{"formula": "H2O adsorbed on Al/Rh-terminated RhAl(110) precovered with 8.9 O per nm²", "case": "1.01 nm² cell", "xc": "rev-vdW-DF2", "remark": "the surface itself rearranges; may include a further rebuilding of the surface", "shortest O-Al distance (adsorbate O, surface Al) [angstrom]": 1.96, "r(O–H) within the adsorbate [angstrom]": 0.99}